Simulation summary

Compound & Symmetry & Case & Functional & Remark & Result \\
\hline
HfTiZnGa & I$\bar{4}$m2 & - & DFT (LDA) & - & calculated band gap E$_{g}$ 0.00 eV \\
LuAlWO6 & P312 & - & mBEEF & - & reciprocal of the direction-averaged inverse hole effective mass 1.797 m0 \\
NaIBr$_{6}$ & R$\bar{3}$ & - & DFT (PBEsol) & doubtful & CBM effective mass 2.76 m0 \\
ordered RbIn$_{0.5}$Al$_{0.5}$S$_{2}$ & P2/m & - & DFT (r2SCAN) & - & calculated density 3.880 g/cm3; mean distance to the closest neighbouring atom 2.708 angstrom; unit-cell parameter a 6.576 angstrom; unit-cell edge length b 3.790 angstrom; cell parameter along the c axis 7.879 angstrom; conventional unit cell angle β 106.0 deg \\
zincblende Si$_{0.5}$Ge$_{0.5}$ & F$\bar{4}$3m & +3.6% biaxial strain in the (111) plane & GFN1-xTB (tight binding) & - & calculated smallest valence-to-conduction band gap at the same k-point 1.355 eV \\
BaAgAu2Ga & I-4m2 & - & hybrid DFT (HSE06) & - & formation energy per atom -0.44 eV/atom \\
ordered GaAlTe$_{1.5}$Se$_{1.5}$ & Cm & - & vdW-DF-C09 & - & reciprocal of the direction-averaged inverse hole effective mass 0.335 m0 \\
Ba$_{3}$SiSeS$_{3}$O & R3m & - & DFT (r2SCAN) & - & CBM effective mass 0.71 m0 \\
Ca$_{2}$Zn$_{3}$S$_{5}$ & R3m & - & DFT (PBEsol) & - & CBM effective mass 0.22 m0 \\
Ag$_{2}$In & Cmcm & +1.5% biaxial strain in the (001) plane & WC & - & density of states within about 0.2 eV of the Fermi energy 0.269 states/eV per atom \\
Sr$_{2}$Fe$_{2}$OS$_{2}$Cl$_{2}$ & I4/mmm & - & TM & - & density of states within about 0.2 eV of the Fermi energy 0.477 states/eV per atom; spin polarisation in the vicinity of the Fermi level -39.63 %; largest single-site spin moment (m$_{max}$) 3.488 μ_B \\
Al$_{6}$GaP$_{3}$As$_{4}$ & R3m & - & HISS+SOC & - & calculated smallest valence-to-conduction band gap at the same k-point 2.757 eV \\
VGe$_{2}$ (vanadium digermanide) & I4/mmm & - & DFT (LDA) & - & mean atomic volume 14.0 Å3/atom \\
Y$_{2}$CrN & R$\bar{3}$m & -1.5% biaxial strain in the (0001) plane & DFT (r2SCAN) & - & lowest Γ-point phonon frequency excluding acoustic modes (imaginary reported as negative) 71.17 cm^-1 \\
K3Al2GaSb3H3 & Cm & - & DFT (r2SCAN) & - & direction-averaged optical dielectric constant 6.548; zero-frequency electronic refractive index (directional average) 2.559 \\
ordered Lu$_{3}$Al$_{0.5}$Ga$_{0.5}$N & Fm$\bar{3}$m & - & hybrid DFT (HSE06) & - & calculated band gap E$_{g}$ 0.00 eV \\
LaSc$_{2}$InN$_{4}$ & Pmmm & on the lattice of YSc2InN4 & DFT (PBEsol) & - & calculated band gap E$_{g}$ 0.00 eV \\
ScSb$_{2}$Se$_{2}$S$_{2}$Br & C2/m & +2% uniaxial strain along [010] & r2SCAN+D3(BJ) & - & lowest Γ-point phonon frequency excluding acoustic modes (imaginary reported as negative) 45.92 cm^-1 \\
Al$_{5}$As$_{3}$O$_{3}$ & Pmm2 & - & LC-ωPBE & - & calculated band gap E$_{g}$ 5.27 eV \\
Sn4SiGe3 & R3m & - & DFT (r2SCAN) & - & lowest Γ-point phonon frequency excluding acoustic modes (imaginary reported as negative) 33.47 cm^-1 \\
Cs$_{2}$SrMnI$_{6}$ & Fm$\bar{3}$m & - & hybrid DFT (HSE06) & - & mean atomic volume 46.2 Å3/atom \\
Zn3Hg2Te5 & R3m & - & DFT (LDA) & doubtful: the gap is so narrow that the bands may be inverted & reciprocal of the direction-averaged inverse hole effective mass 0.070 m0 \\
Li$_{2}$ReBr$_{4}$Cl$_{2}$ & P$\bar{1}$ & - & r2SCAN+rVV10 & not the ground state & formation energy per atom -1.31 eV/atom \\
LuAgSeTe & R$\bar{3}$m & - & PET-OMat-S (machine-learned potential) & - & bulk modulus B$_{0}$ 55 GPa \\